DFT results

formula	space group	case	functional	magnetic moment [Bohr magnetons per atom]
C12H14MnN4O14	P-1	at 1.5 GPa	LDA+U	0.11